Calculated properties

Within DD-r²SCAN, a Cu_Hf center in hafnium zirconate in Pc (net spin 3 μB at charge +2 and 4 μB at charge +1, in a metastable form at charge +2) (remark: the same atoms are lower as another defect; may be a broken-symmetry spin state; one charge is never the lowest (negative U); the spin is unsure) is found to have a mass-weighted displacement ΔQ between the charge states (+2/+1) of 3.31 amu^½ Å and a largest displacement of an atom between the charge states (+2/+1) of 0.17 Å.
Within LAK on r²SCAN geometries, an O atom (bonded to 3 In; 3.21 Å from the defect) at an O vacancy (charge 0; the missing O was bonded to 3 In; nearest metals In at 1.9 Å, In at 2.5 Å, In at 2.5 Å, In at 3.1 Å and In at 3.3 Å) in amorphous In-Zn oxide (In:Zn = 5:1) (remark: such values missed their lab check; a learned potential made the glass; it may ionize in a larger cell) is found to have a quadrupole coupling C_Q of ¹⁷O of 2.97 MHz.
Within r²SCAN on HSE06 geometries, interstitial O next to interstitial O in α-quartz SiO2 in P3221 (charge 0, spin 1, about C1 symmetry, nucleus: O with 2 Si at 1.60 to 1.61 Å, 2.47 Å from the atom with the most spin) (remark: in a test radical the isotropic part was over 25% off the all-electron value) is found to have an isotropic ¹⁷O hyperfine coupling a of 2.17 MHz and an axial ¹⁷O hyperfine coupling b (A∥ = a + 2b) of 0.39 MHz.
Within rev-vdW-DF2, cobaltous iodide in C2/m (remark: not checked against measurements; open d shells are described poorly without a U) is found to have a harmonic enthalpy of formation at 298 K (from solid Co and I2 gas at 1 bar) of -0.270 eV/atom.